interstitial Si near the interface of SiO2 on Si(001) (model 3), 2.3 Å into amorphous SiO2 from interface 1, bonded to 2 O + 2 Si at charge +2 and to 3 Si at charge -2
functional: DFT (r2SCAN)
remark: one site in one model; includes a wider rearrangement of the stack; the defect moves or rebonds away from this site; not converged with the cell's size; its depth differs with its charge; the same calculation in HSE06 missed its lab check
spacing of the (q/q−1) and (q+1/q) charge transition levels, U_eff = ε(q/q−1) − ε(q+1/q), at q = +1: -1.62 eV
spacing of the (q/q−1) and (q+1/q) charge transition levels, U_eff = ε(q/q−1) − ε(q+1/q), at q = 0: 4.13 eV
spacing of the (q/q−1) and (q+1/q) charge transition levels, U_eff = ε(q/q−1) − ε(q+1/q), at q = -1: -0.43 eV

amorphous indium gallium zinc oxide with an atomic ratio of In:Ga:Zn = 2:3:1, Ga atom (bonded to 5 O; 3.89 Å from the defect) at interstitial H (charge +1; as a hydroxyl; nearest metals Ga at 2.4 Å, Ga at 2.6 Å, In at 2.7 Å, Ga at 2.8 Å and Ga at 3.0 Å)
functional: HSE06 on r2SCAN geometries
remark: such values missed their lab check; a learned potential made the glass
NQCC C_Q for Ga-71: 11.7 MHz